Calculated properties

cubic TiN (Fm-3m), atomic F_ads on the (100) face, unreconstructed vicinal (501) surface, steps along [010], terrace width 10.5 Å, one F atom per 8.4 Å of step length | GGA-PBEsol (remark: the same calculation in r2SCAN+rVV10 missed its lab check) | E_terrace − E_step (total energies at the most stable site of each kind, positive if the step is preferred): 0.88 eV | change in step energy per unit length on moving F from the terrace to the step: -105 meV/Å | log10 of the step-to-terrace site occupancy ratio (most stable site of each, dilute Boltzmann estimate at 25 °C): 14.9 | log10 of the step-to-terrace site occupancy ratio (most stable site of each, dilute Boltzmann estimate at 200 °C): 9.4 | log10 of the step-to-terrace site occupancy ratio (most stable site of each, dilute Boltzmann estimate at 400 °C): 6.6
amorphous Ga-Zn oxide (Ga:Zn = 1:2), Ga atom (bonded to 5 O; 3.85 Å from the defect) at an O vacancy (charge 0; the missing O was bonded to 2 Ga and 1 Zn; nearest metals Zn at 1.5 Å, Ga at 1.9 Å, Ga at 2.4 Å, Zn at 3.2 Å and Zn at 3.4 Å) | r²SCAN (remark: not checked against measurements; a learned potential made the glass; with the core hole its sign may differ) | initial-state Ga 1s core-level binding energy shift relative to the Ga average in the defect-free film: 0.58 eV | initial-state chemical shift of the Ga 1s XPS binding energy from the same atom's defect-free value: 0.67 eV
MFM capacitor of P4mm-phase PbTiO₃ (001) with its O-terminated IrO₂(110) top and bottom electrodes shorted, 11 cation planes thick, ending in TiO2, rutile IrO2 strained to fit the film, abrupt single-domain model, at the interface that the polarization points toward | r²SCAN+rVV10 (remark: not checked against measurements; an electrode reconstructed; the film reconstructed here) | Ti(film)–Ir(electrode) contacts per unit interface area: 10.6 per nm² | d_min(Ti_film–Ir_electrode): 2.84 Å | mean interfacial bond length between film Ti and electrode Ir: 3.18 Å
gaseous ZrCl4(NH3), name: amminetetrachlorozirconium | binary-encounter-Bethe (BEB) theory on G0W0 levels//ωB97X-D3(BJ) (remark: not checked against measurements) | ionization rate constant K_iz for Maxwellian electrons at T_e = 2 eV: 4e-16 m³/s | ionization rate constant K_iz for Maxwellian electrons at T_e = 3 eV: 4e-15 m³/s | ionization rate constant K_iz for Maxwellian electrons at T_e = 5 eV: 2.8e-14 m³/s | ionization rate constant K_iz for Maxwellian electrons at T_e = 10 eV: 1.5e-13 m³/s